Within HISS, Pb2CaMoO6 (space group C2/m) (on the lattice of Ba2CaMoO6) is found to have a calculated minimum direct band gap of 3.296 eV. Within sX-LDA, ZrSn2S3Se3 (space group P3m1) (+0.75% uniaxial strain along [11-20]) is found to have a calculated minimum direct band gap of 1.661 eV, a strain energy per atom of 0.544 meV atom⁻¹ and an applied uniaxial stress (σ > 0 for tension) of 0.925 GPa. Within GGA-PBEsol, YTlSSe (space group P-6m2) is found to have a calculated minimum direct band gap of 2.208 eV. Within sX-LDA, GaAl2PAs2 (space group Imm2) is found to have a calculated minimum direct band gap of 2.088 eV. Within HISS+SOC, ordered Cd0.2Hg0.4Zn0.4Se (space group R3m) (+3.6% isotropic strain within the (0001) plane) is found to have a calculated minimum direct band gap of 0.995 eV, a strain energy per atom of 21.02 meV atom⁻¹ and an average of the two in-plane principal stresses (tension taken as positive) of 3.476 GPa. Within HSE, RbNa2CuO2 (space group I4mm) is found to have a calculated minimum direct band gap of 3.757 eV. Within DFT-LDA, Na2PtI6 (space group R-3) (uniaxial strain ∥ [11-20]: +1.5%) is found to have a calculated minimum direct band gap of 1.218 eV. CsHF (space group C2/m) (uniaxial strain ∥ [100]: +0.75%) was studied in r²SCAN, where its calculated minimum direct band gap equals 6.228 eV.